First-principles data

GaInS₃ quintuple layer of α-In₂Se₃ type (S-In-S-Ga-S from the top) (reversed form, fourfold metal above, in the cell of the polar form with fourfold metal below) was studied in r2SCAN+rVV10 (remark: not checked against measurements), where its shortest Ga-S distance (Ga with 6 neighbors) equals 2.42 Å, its longest Ga-S distance (Ga with 6 neighbors) equals 2.64 Å, its shortest In-S distance (In with 4 neighbors) equals 2.39 Å and its longest In-S distance (In with 4 neighbors) equals 2.48 Å.